HSE06-D3//r2SCAN+rVV10 predicts that F2 adsorbed on bare monoclinic HfO2(001) (coverage 0.95 per nm², reacted: split into 2 × F (on Hf), 1 F-F bond opened) (remark: not checked against measurements; the surface is metastable, as it has a lower form) has a reactive adsorption energy from the gas (negative if exothermic) of -6.57 eV.
ωB97M-V//r2SCAN+rVV10 predicts that atomic N adsorbed on β-Si3N4(0001) with 6.0 Si-H and 6.0 NH per nm² (coverage 0.67 per nm², reacted: NH (with H from the surface, on Si)) (remark: not checked against measurements; other products may be lower) has a reactive adsorption energy from the gas (negative if exothermic) of -3.83 eV.